DFT results

Sc3BiS6 [P21/m], (010) surface, 5.6 Å film | GGA-PBEsol | surface energy 0.81 J m⁻²
Zn2In2S5 [R3m], free-standing 2D crystal, 2-layer-thick film | r²SCAN+D3(BJ) | cleavage energy 0.93 J m⁻²
FeCo2Ni4 [R3m] | EAM (force field) | bulk modulus 168 GPa
Ca2Pd2Au3 [C2/m] | GGA-PBEsol | DOS near EF (about ±0.2 eV) 0.345 states/eV per atom | GH 30.64 GPa | Hill-averaged Young's modulus 83.01 GPa | polycrystalline Poisson's ratio ν (Hill average) 0.355 | longitudinal sound velocity vl (polycrystalline) 3.578 km/s | vt (polycrystal) 1.697 km/s
Mo2AsS2 [P21/m], (0 1 0) slab, 9.5 Å thick film | r²SCAN | mean nearest-neighbor separation 2.365 Å | film thickness measured between the outermost atomic centers 9.009 Å | smallest interatomic separation 2.259 Å
Zr2TiS2Se4 [P3m1], Nb-for-Zr substitution (next to 6 Se), 1 of 8 replaced | r²SCAN+SOC (remark: doubtful: it includes the strain energy of another functional's geometry) | substitution energy 1.95 eV
Sn3ZnO4 [Pm] | LDA | average electron effective mass 0.35 m_0
ordered K0.5Na0.5H [P4/mmm] | CHGNet 0.3.0 (machine-learned potential) | cell volume per atom 19.0 Å³ per atom
Ru2Si [Pnma], Fe-for-Si substitution, 1 of 8 replaced | TASK | DOS near EF (about ±0.4 eV) 0.712 states/eV per atom
α-dicobalt silicide, (1 1 0) slab, 5.8 Å thick film | r²SCAN | mean nearest-neighbor separation 2.279 Å | film thickness measured between the outermost atomic centers 5.452 Å | smallest interatomic separation 2.237 Å
Ba5Nb4O15 [P-3m1], P substituting for O (site 3 of 3), 1 in 15 | r²SCAN | a 5.985 Å | lattice parameter c 12.13 Å | average distance from the dopant site to its nearest neighbor 2.484 Å | lattice volume change on a per-atom basis 6.383 %
Zr4CN3 [P4/mmm], Ge-for-C substitution, 1 of 4 replaced | SOGGA11 | DOS near EF (about ±0.4 eV) 0.309 states/eV per atom
Nb2VAu2 [I4/mmm], Mo-for-vanadium substitution, 1 of 5 replaced | r²SCAN+rVV10 | substitution energy -0.24 eV
NaVF4 [P21/c] | HSE | calculated energy gap between occupied and unoccupied states 3.196 eV | highest spin moment of any atom 1.619 μB
RbNaHg2Br6 [R-3], (11-20) surface, 7.1 Å film | HSE (remark: doubtful: the cells may differ in a second way, such as a distortion that only some of them made, so their differences needn't come from the stated change) | calculated bandgap energy 3.74 eV
Ni2Si (dinickel silicide) [P4/nmm] | MS1 (remark: doubtful: it includes the strain energy of another functional's geometry) | formation energy per atom -0.40 eV/atom [lab value: Ni2Si (anti-PbCl2 type, low-temperature form, Pnma): formation enthalpy -132 kJ/mol (298 K)]
Ta4IrPdNi2Si8 [Cm] | r²SCAN | formation energy per atom -0.36 eV/atom
InGa6As6Sb [Cm], neutral As-on-Ga antisite (site 6 of 6), 42-atom cell | r²SCAN | mean radial displacement of the defect's first coordination shell (positive outward) 0.128 Å | greatest distance moved by any host atom 0.147 Å
LiBiZr2O6 [R3], F-for-O substitution (site 2 of 2), x_F = 16.7% | r²SCAN | a 5.721 Å | lattice parameter c 13.95 Å | mean dopant–neighbour distance over the 4 closest atoms 2.426 Å | lattice volume change on a per-atom basis -0.535 %
Sr8Pd5Au [I-4] | vdW-DF-cx | DOS near EF (about ±0.4 eV) 0.436 states/eV per atom
Cu3VSe2Te2 [Cmm2], neutral Cu-on-Te antisite, 32-atom cell | r²SCAN+rVV10 | total magnetic moment per cell 1 μB | highest spin moment of any atom 0.943 μB
InGa5P3As3 [Pmm2], neutral P vacancy (next to 3 Ga and 1 In), 24-atom supercell | LDA (remark: doubtful) | total magnetic moment per cell 0.003 μB | highest spin moment of any atom 0.000 μB
CaMgTeSO8 [P3m1] | GGA-PBEsol | ω_max(Γ) of the simulation cell 1098 cm⁻¹
VPdAu [I4mm], (1 0 0) slab, 11.0 Å thick film | GGA-PBEsol | electron work function 4.61 eV